Calculations on the reaction O-H* + Mo(NtBu)2(NMe2)2 → O-Mo(NtBu)2(NMe2)* + HNMe2 (Mo(NtBu)2(NMe2)2 = bis(tert-butylimido)bis(dimethylamido)molybdenum) on disordered RuO2/Ru(0001) with 3.8 OH nm⁻², a stand-in for ruthenium's native oxide (1.57 nm² cell, gas at 10 Pa) with transition-state theory on optB88-vdW//r2SCAN+rVV10 (remark: r2SCAN+rVV10 missed its lab check on sticking probabilities; a lower path may exist; its electronic state is in doubt; one patch of a glass that a learned potential made) yield a log10 of the backward rate constant (s⁻¹) at 250 °C of 10.1 and a lg of the reactive collision probability at the surface at 250 °C of 0.0.